Computed values

When the Hf_Al-Mg_Al complex in wurtzite aluminum nitride (space group P6₃mc) is calculated with PBE0, the (+1/0) defect level above the top of the valence band is 0.60 eV and the (0/−1) defect level above the top of the valence band is 5.75 eV.

When Mg_Ga in Ga₄CdAs₄S (space group R3m) (site 3a at 0 0 0.6) is calculated with r2SCAN with HSE06 band edges, the (0/−1) defect level above the top of the valence band is 0.04 eV and the (0/−1) defect level below the bottom of the conduction band is 1.20 eV.